Calculations on a lone Mo adatom on two epitaxial Ag monolayers strained to the in-plane lattice of the underlying W(110) with transition-state theory on PBEsol with r2SCAN+rVV10's prefactor (remark: not checked against measurements; the added element's arrangement is assumed) yield a single-path hopping rate in the most favorable direction at 25 °C of 1e+07 s⁻¹, a single-path hopping rate in the most favorable direction at 100 °C of 1.2e+08 s⁻¹, a single-path hopping rate in the most favorable direction at 250 °C of 1.9e+09 s⁻¹ and a single-path hopping rate in the most favorable direction at 400 °C of 9.1e+09 s⁻¹. With optB88-vdW//rev-vdW-DF2, we obtain for the reaction of adsorbed HI with adsorbed Cl to give adsorbed HCl and adsorbed I on Ru(0001) pre-covered with 7.9 Cl atoms per nm² (cell cross-section 1.02 nm^2) (remark: not checked against measurements; an adsorbed state may be short-lived) a reaction energy with each species adsorbed separately of -0.43 eV. With ωB97X-D3(BJ), we obtain for gaseous Mo(acac)⁻ (quintet, anion of: (acetylacetonato)molybdenum) (remark: a ground state's spin is unsure) a Hirshfeld charge of the molybdenum atom of -0.10 e, an acac ligand charge (Hirshfeld) of -0.91 e, a Hirshfeld ρs(Mo) of 4.56 and a Hirshfeld spin population on the acetylacetonato ligand of -0.56. Calculations on a Ga atom (bonded to 4 O; 3.12 Å from the defect) at an O vacancy holding one H (charge +1; as H on metal; the missing O was bonded to 2 Ga and 1 Zn; nearest metals Ga at 1.8 Å, Zn at 2.3 Å, Ga at 2.3 Å, Zn at 3.1 Å and Ga at 3.1 Å) in amorphous In-Ga-Zn oxide (In:Ga:Zn = 1:3:6) with r2SCAN (remark: such values missed their lab check; a learned potential made the glass) yield a ⁷¹Ga QCC (C_Q) of -13.4 MHz and a quadrupole asymmetry parameter η of 0.56. Calculations on Cl/Ni(111) with 4.8 Cl atoms nm⁻² adsorbed on the originally clean surface (0.62 nm^2 surface supercell) with r2SCAN+rVV10 (remark: its electronic state is in doubt) yield a mean q_Bader of added Cl (fcc hollow, bonded to 3 Ni) of -0.51 e and a mean chlorine–nickel bond length for added chlorine bound to 3 nickel atoms in a face-centered cubic hollow site of 2.305 angstrom. With r2SCAN, we obtain for an extra Mg atom in densified amorphous SiO2 (charge 0, mean over cells' lowest sites) (remark: not checked against measurements; the glass is a bond-switching model) a formation energy with μ_Mg = E(bulk Mg) of 0.39 eV and a solution energy with a gas-phase Mg atom as reference of -1.32 eV. With r2SCAN+rVV10, we obtain for a (001)-oriented SrMoO3/P4mm-KNbO3/SrMoO3 heterostructure with MoO2-terminated electrodes under short-circuit boundary conditions (17 cation planes thick, ending in KO, cubic perovskite SrMoO3 strained to fit the film, abrupt single-domain model, planes counted from the interface that the polarization points away from) (remark: not checked against measurements) an avg. cation Bader charge, cation plane no. 7 of 0.83 e, an avg. cation Bader charge, cation plane no. 8 of 2.86 e, an avg. cation Bader charge, cation plane no. 9 of 0.83 e, an avg. cation Bader charge, cation plane no. 10 of 2.85 e, an avg. cation Bader charge, cation plane no. 11 of 0.83 e and an avg. cation Bader charge, cation plane no. 12 of 2.85 e. Calculations on the reaction SiBr2Cl2* → SiBr2Cl* + Cl* on Si-terminated NbSi2(10-12) with harmonic transition-state theory on optB88-vdW//rev-vdW-DF2 (remark: the same calculation in rev-vdW-DF2 missed its lab check on barriers; a lower path, on which other bonds change too, may exist) yield a 200 °C forward rate constant, log10(k/s⁻¹) of 8.0, a 300 °C forward rate constant, log10(k/s⁻¹) of 8.8, a 400 °C forward rate constant, log10(k/s⁻¹) of 9.4, a common logarithm of the rate constant of the back reaction in s⁻¹ per site, at 300 °C and unit coverages of -2.0 and a log10 of the reaction probability per incident gas molecule at 300 °C of -3.4. Calculations on the reaction Ta(CH3O)3(NH3)* → Ta(CH3OH)(CH3O)2(NH2)* on N-terminated ε-TaN(10-11) with r2SCAN+rVV10//rev-vdW-DF2 (remark: the same calculation in rev-vdW-DF2 missed its lab check; the barrier may be too low, as DFT didn't follow the whole path) yield an ETS − EIS, with the adsorbed reactant as initial state of 1.35 eV. Calculations on O2 on O-precovered Rh(211) (16.9 O/nm²) (cell cross-section 1.07 nm^2) with rev-vdW-DF2 (remark: the surface itself rearranges; the layer rearranges into a higher form than its reference, and a lower one may exist; the layer has a lower arrangement that the search missed; may include a further rebuilding of the surface; the layer is metastable) yield an adsorbate net charge from Bader charge analysis of -0.53 e, a work function shift upon adsorption of -0.48 eV and a highest adsorbate normal-mode frequency (harmonic approximation) of 929 1/cm. With r2SCAN+rVV10 with PBEsol's Born charges and ε∞, we obtain for Ti-site-substituted SrTiO3 in the perovskite structure (1 Hf per 4 f.u.) (stress-free, space group P1, pseudocubic axes a ≤ b ≤ c, single domain at 0 K and fixed strain) (remark: this method missed its lab check; a very soft mode makes the permittivity uncertain along one axis; functionals disagree over twofold along one direction; the cell is polar, so this may be a frozen ferroelectric's response; its symmetry isn't settled; omits the quantum motion that keeps real SrTiO3 non-polar) an average static dielectric constant of 209, a zero-frequency relative permittivity along a of 284, a zero-frequency dielectric constant for E ∥ b of 297 and a static permittivity parallel to the c axis of 46.9. Calculations on interstitial H in amorphous In-Ga-Zn oxide (In:Ga:Zn = 1:1:2) with HISS (remark: a learned potential made the glass; not checked against measurements; some of its traps are shallow in r2SCAN, and may ionise in a larger cell) yield a site-to-site variation (standard deviation) of the +1/-1 defect level of 0.25 eV and a site-to-site variation (standard deviation) of the +1/-1 level, after any energetically favorable hop at each charge of 0.25 eV. With ωB97M-V//ωB97X-D3(BJ), we obtain for the gas-phase ion-pair formation e⁻ + Zr(NMe2)3 → Zr(NMe2)2⁺ + NMe2⁻ + e⁻ (remark: not checked against measurements) a 0 K thermochemical threshold energy of 8.86 eV. With LDA, we obtain for tetragonal (P42/nmc) HfO2:Tb with Tb at a cation-site fraction of 12.5% and compensating V_O at an O-site fraction of 3.12% (no applied stress, one SQS realization with cell contents Hf28Tb4O62) (remark: not checked against measurements; the tetragonal cell is distorted, and is tetragonal only on average; 4f levels left out) a computed energy band gap (counting any defect levels) of 4.28 eV. Calculations on cyclo[CH(SiH3)CHCHCHCH]* + * → cyclo[CH(SiH2)CHCHCHCH]* + H* on NiSi(111) (Ni/Si-terminated) with harmonic transition-state theory on RPBE//rev-vdW-DF2 (remark: no saddle, as the path falls straight to the products) yield a 200 °C forward rate constant, log10(k/s⁻¹) of 7.0, a 300 °C forward rate constant, log10(k/s⁻¹) of 8.1, a 400 °C forward rate constant, log10(k/s⁻¹) of 8.8, a common logarithm of the rate constant of the back reaction in s⁻¹ per site, at 300 °C and unit coverages of 2.9 and a log10 of the reaction probability per incident gas molecule at 300 °C of -6.8. Calculations on HfO2 (polar orthorhombic Pca2₁) doped with Sr on 3.12% of the cation sublattice and charge-balanced by vacancies on 1.56% of O sites (stress-free, one Hf31SrO63 SQS, monodomain, 1 = long axis, 3 = polarization direction with fluorite as the nonpolar reference) with r2SCAN (remark: not checked against measurements) yield an elastic constant C11 of 367 GPa, an elastic constant C22 of 389 GPa, an elastic constant C33 of 389 GPa, an elastic constant C23 of 126 GPa, an elastic constant C13 of 108 GPa and an elastic constant C12 of 139 GPa. Calculations on an added Ti atom (bonded to 5 O at 2.02 to 2.32 Å and 1 Si at 2.67 Å; at the interface) at Ti on Hf's site (charge -3; spin moment 1 μB; at the interface) in a stack of amorphous HfO2 on amorphous SiO2 with HSE06 (remark: one small model of the interface; includes a wider rearrangement of the stack; atoms move off their sites) yield a ground-state intrinsic atomic orbital (IAO) charge on the titanium atom of 1.29 e. Calculations on the gas-phase reaction MoEt6 + H2O → MoEt5(OH) + C2H6 with r2SCAN-D4//PBE0-D3(BJ) (remark: not checked against measurements; the barrier from the reactants' complex may be much higher) yield a ΔH^‡ at 298 K for one step, referenced to isolated reactants of 54.3 kJ mol⁻¹. Calculations on gaseous MoFCl3 (name: trichlorofluoromolybdenum) with PBE0-D3(BJ)//ωB97X-D3(BJ) (remark: the singlet is spin-contaminated, so the true gap is probably about twice this) yield a ΔE_elec(singlet − triplet) of 0.36 eV. With r2SCAN, we obtain for BaPdAs (space group P-6m2) (r2SCAN structure) (remark: without dispersion, so weakly bound layers or chains may lie too far apart) a G/A (ballistic) across (0001) of 0.118 ×10¹⁵ S/m², a G/A (ballistic) across (10-10) of 0.500 ×10¹⁵ S/m², a G/A (ballistic) across (11-20) of 0.508 ×10¹⁵ S/m² and a G/A (ballistic) across (10-11) of 0.406 ×10¹⁵ S/m². With HISS + one-dimensional multiphonon theory with HSE06 coupling, we obtain for a Ga-site vacancy in monoclinic Ga2O3 (gallium site having 4 oxygen neighbours, mean distance 1.84 Å, excess of spin-up over spin-down worth 3 μB at charge +2 and 2 μB at charge +1) (remark: the same atoms are lower as another defect; the spin is unsure; the host also self-traps holes; the repulsion is overstated; such values missed their lab check badly, and real capture can be far faster) a direct multiphonon hole capture cross-section at 300 K, charge state +1 of 2.4e-20 cm². Calculations on a 4-layer stack of MoSe2 in AbA BaB AcA CaC stacking (sites lettered from the bottom, anions in capitals) with rev-vdW-DF2 (remark: not checked against measurements) yield a computed energy band gap of 0.93 eV. Calculations on tetragonal PdSe (space group P4_2/m) (structure optimized with r2SCAN) with PBEsol + Boltzmann transport with a constant mean free path (remark: the same calculation in r2SCAN missed its lab check; its Fermi surface is small, so slight doping could change this greatly; it has a gap, or nearly one, in some functional, so may be no metal) yield an ordinary Hall coefficient R0 at 295 K in a weak field parallel to a (negative for electron-like carriers) of 47.2 ×10⁻¹⁰ m³/C, a low-field ordinary Hall coefficient RH at 295 K for B ∥ c of 7.76 ×10⁻¹⁰ m³/C and a direction-averaged ordinary low-field Hall coefficient RH at 295 K (negative for electrons) of 34.1 ×10⁻¹⁰ m³/C. Calculations on the reaction O-H* + MoO2Cl2 → O-MoO2Cl* + HCl at a full inhibitor layer of iodoethane (bound by EtI + H* → C2H5* + HI; 4.5 per nm²) on amorphous Al2O3 film surface with an areal OH density of 7.2/nm² (simulation cell cross-section 1.11 nm²) with r2SCAN+rVV10 (remark: not checked against measurements; a higher saddle may lie on the way; an unconfirmed saddle; one patch of a glass that a learned potential made; the slab has a lower form) yield a transition-state energy relative to the separated reactants of -0.54 eV and a barrier height measured from the adsorbed state of 0.46 eV. Calculations on removal of one neutral fluorine atom from gaseous SiF2Br⁻ to leave SiFBr⁻ with ωB97M-V//ωB97X-D3(BJ) (remark: not checked against measurements) yield a dissociation energy at 0 K of 6.47 eV. With RPBE, we obtain for S at the Σ3 (112) coherent twin (symmetric tilt about [1-10]) in bcc Mo (segregant areal density 1.37 nm^-2) (remark: the same calculation in r2SCAN missed its lab check) a segregation energy at the most stable site, relative to the most stable site in bulk Mo (negative = bound) of -0.54 eV. Calculations on amorphous indium gallium oxide (2:1 In:Ga) with one O replaced by F (for EF at the conduction band minimum and ½F2 and ½O2 reservoirs, at the oxygen site formerly bound to gallium at 1.86 and 1.94 Å and indium at 2.26 Å) with HISS (remark: a learned potential made the glass; not checked against measurements; one site in one model; includes a lasting rearrangement of the glass) yield a charged-state formation energy (q = -1) of 1.43 eV. Calculations on the reaction between surface-bound AlBr and H that leaves Al and HBr adsorbed on an Al3Ta(110) surface terminated by aluminum with harmonic transition-state theory on rev-vdW-DF2 (remark: this method missed its lab check on barriers; only an estimate, as no saddle converged) yield a common logarithm of the rate constant of the back reaction in s⁻¹ per site, at 300 °C and unit coverages of 12.5. Calculations on the gas-phase reaction CHCCCH → CHCCC + H with ωB97M-V//PBE0-D3(BJ) yield an enthalpy change for the reaction at 298 K of 540.9 kJ mol⁻¹. Calculations on CCHCH2CHCCCH2CO adsorbed on Ir(111) with optB88-vdW//rev-vdW-DF2 (remark: the same calculation in rev-vdW-DF2 missed its lab check) yield an E_form (ref. CH4(g), H2O(g), H2(g)) of 7.29 eV. With rev-vdW-DF2 on r2SCAN+rVV10 geometries, we obtain for one NH3 molecule in OH-containing amorphous SiO2 (OH/Si molar ratio 1/6, cell composition Si36O75H6) (diffusion bottleneck of a single cell, in an Si10O10 ring, centered 2.37 Å from the closest atom of the guest-free glass, closest contact d(H–O) = 1.88 Å) (remark: not checked against measurements; the glass is a bond-switching model; a lower path may be missing) a permeation energy barrier ΔE_perm (top of the easiest pathway through the glass, with the free gas as zero) of 0.35 eV and an ETS − E_min for diffusion (TS: highest point of the easiest path through the glass, min: lowest-energy site) of 1.03 eV. Calculations on the reaction O-H* + MoCl5 → O-MoCl4* + HCl at a full inhibitor layer of aniline (bound by aniline + OH* → C6H6N* + H2O; 4.2 per nm²), less one molecule per cell, on Cu2O(100) with 5.6 bridging OH/nm² (model of native copper oxide) (simulation cell cross-section 1.43 nm²) with HSE06-D3(BJ)//r2SCAN+rVV10 (remark: not checked against measurements; an unconfirmed saddle; its electronic state is in doubt) yield a transition-state energy relative to the separated reactants of -0.67 eV and a transition-state destabilization by the inhibitor (positive if raised), inhibited minus uninhibited surface at their respective best sites of 1.33 eV.